DFT results

Compound  Space group  Functional  Result
C11H11F3O4  C2  r2SCAN+rVV10  mean net atomic charge of C from Bader analysis 0.39 e; mean net atomic charge of H from Bader analysis 0.22 e; mean net atomic charge of O from Bader analysis -1.17 e; mean net atomic charge of F from Bader analysis -0.68 e
Cs3Na2UCl9  P-3m1  r2SCAN+U  mean net atomic charge of Cs from Bader analysis 0.89 e; mean net atomic charge of Na from Bader analysis 0.88 e; mean net atomic charge of U from Bader analysis 2.43 e; mean net atomic charge of Cl from Bader analysis -0.76 e
6H-RbMgH3  -  r²SCAN  mean net atomic charge of Rb from Bader analysis 0.78 e; mean net atomic charge of Mg from Bader analysis 1.65 e; mean net atomic charge of H from Bader analysis -0.81 e
La4GeBiSe2  P2/m  r2SCAN+rVV10  mean net atomic charge of La from Bader analysis 1.58 e; mean net atomic charge of Ge from Bader analysis -1.89 e; mean net atomic charge of Bi from Bader analysis -1.57 e; mean net atomic charge of Se from Bader analysis -1.43 e